* a Ge dangling bond (backed by three Ge) with N in place of the Ge near the interface of Al2O3 on Ge(001), 0.3 Å into the Ge from interface 1, the upper (001) face of Ge against Al2O3: HSE06 (remark: one site in one model; this method missed its lab check) isotropic Ge-73 hyperfine coupling constant of the atom with the largest spin density, charge state -1 -189.1 MHz
* oxygen vacancy near the GeO2/Ge(001) interface, depth 0.8 Å in Ge (interface 2), site coordinated by 2 Ge: HSE06 (remark: one site in one model; this method missed its lab check) isotropic Ge-73 hyperfine coupling constant of the atom with the largest spin density, charge state -1 -200.9 MHz
* Si dangling bond (backed by two Ge and one O) with added O near the interface of HfO2/SiO2 on Si0.75Ge0.25(001) strained to Si, interface 4: lower (001) face of Si0.75Ge0.25 abutting SiO2, 0.4 Å into Si0.75Ge0.25: HSE06 (remark: one site in one model; this method missed its lab check) isotropic Ge-73 hyperfine coupling constant of the atom with the largest spin density, charge state 0 -0.1 MHz
* Ge dangling bond backed by two Si and one Ge near the interface of SiO2 on relaxed Si0.25Ge0.75(001), 1.4 angstroms inside the Si0.25Ge0.75 from interface 1: HSE06 (remark: one site in one model; this method missed its lab check) isotropic Ge-73 hyperfine coupling constant of the atom with the largest spin density, charge state 0 -133.5 MHz
* interstitial H near the interface of Si0.5Ge0.5 strained to Si(001), z = 8.1 Å into Si0.5Ge0.5 from interface 1, at charge +1 1 Ge and 1 Si neighbours, at charge -1 1 Si neighbours: HSE06 (remark: one site in one model; this method missed its lab check) isotropic Ge-73 hyperfine coupling constant of the atom with the largest spin density, charge state 0 -95.3 MHz
* germanium dangling bond back-bonded to three germanium atoms near the interface of HfO2 with Ge(001), 0.4 Å into the germanium from its upper (001) interface with HfO2 (interface 1): HSE06 (remark: one site in one model; this method missed its lab check) isotropic Ge-73 hyperfine coupling constant of the atom with the largest spin density, charge state 0 -241.5 MHz